Computed values

Formula; Symmetry; Functional; Result
TlBiSnS3; P21/m; r²SCAN+rVV10; "minimum tin–sulfur bond distance d_min 2.61 Å; minimum bismuth–sulfur bond distance d_min 2.71 Å; minimum thallium–sulfur bond distance d_min 3.14 Å"
NiIrO₄; Cmmm; r²SCAN+U; "minimum iridium–oxygen bond distance d_min 1.84 Å; minimum nickel–oxygen bond distance d_min 2.00 Å"